First-principles data

When the O self-interstitial in low quartz (SiO2) (charge +1, spin 1/2, about C1 symmetry, nucleus: O with 2 Si at 1.58 to 1.64 Å, 3.34 Å from the atom with the most spin) is calculated with PBEsol on HSE06 geometries, the ¹⁷O A_iso is -0.61 MHz, the axial component of the ¹⁷O hyperfine tensor, (A∥ − A_iso)/2 is -4.90 MHz, the nuclear quadrupole coupling constant of ¹⁷O is -5.15 MHz and the spin-up minus spin-down electron count in the atom's Voronoi cell is 0.028 electrons.